Simulation summary

| Formula | Space group | System | Theory | Result |
|---|---|---|---|---|
| germanium | #227 | PKA on the Ge sublattice, one simulation of a primary knock-on atom with 4 bonds to germanium, 0 K cell of 144 atoms, launched with 9.95 eV roughly 3° off [-1-1-1] and 69° from head-on toward a bonded neighbor, launch line passing 2.1 Å from the germanium atom 4.2 Å ahead | r2SCAN molecular dynamics | kinetic energy of the primary knock-on atom at 5.19 fs 9.63 eV; kinetic energy of the primary knock-on atom at 9.67 fs 9.07 eV; kinetic energy of the primary knock-on atom at 11.96 fs 8.75 eV; kinetic energy of the primary knock-on atom at 19.09 fs 7.84 eV; kinetic energy of the primary knock-on atom at 26.62 fs 7.04 eV; kinetic energy of the primary knock-on atom at 40.15 fs 5.68 eV |
| carborundum | #216 | PKA on the C sublattice, 29.7 eV PKA bonded to 4 Si, 184-atom supercell, 0 K, recoil along [-0.08 -1 -0.75], 33° from the direction to a bonded neighbor, impact parameter 0.5 Å relative to the C atom 3.0 Å ahead, single trajectory | r2SCAN molecular dynamics | kinetic energy of the primary knock-on atom at 270.43 fs 0.07 eV; kinetic energy of the primary knock-on atom at 404.94 fs 0.20 eV |
| carbon | #227 | PKA on the C sublattice, one simulation of a primary knock-on atom with 4 bonds to carbon, 0 K cell of 184 atoms, launched with 32.6 eV roughly 3° off [100] and 52° from head-on toward a bonded neighbor, launch line passing 0.2 Å from the carbon atom 3.5 Å ahead | r2SCAN molecular dynamics | kinetic energy of the primary knock-on atom at 23.96 fs 0.00 eV; kinetic energy of the primary knock-on atom at 37.95 fs 0.59 eV; kinetic energy of the primary knock-on atom at 53.38 fs 0.58 eV; kinetic energy of the primary knock-on atom at 80.5 fs 0.05 eV; kinetic energy of the primary knock-on atom at 121.67 fs 0.18 eV |
| elemental silicon | #227 | PKA on the Si sublattice, single 17.2 eV recoil along [1 0.31 -0.38] in a 144-atom cell at 0 K, 4-fold Si coordination, launched 56° from the vector to a bonded neighbour, initial line of flight passing 0.2 Å from the Si atom 4.5 Å ahead | r2SCAN molecular dynamics | kinetic energy of the primary knock-on atom at 38.88 fs 1.00 eV; kinetic energy of the primary knock-on atom at 55.01 fs 0.63 eV; kinetic energy of the primary knock-on atom at 84.07 fs 0.06 eV |